DFT results

ordered WS<sub>0.5</sub>Se<sub>1.5</sub> in P3m1 by PBE+D3(BJ) -> length of lattice vector a 3.245 angstrom, cell parameter along the c axis 12.61 angstrom, crystal density 9.196 g/cm³, average nearest-neighbor distance 2.493 angstrom, mean W–neighbor distance (6 nearest neighbors) 2.503 angstrom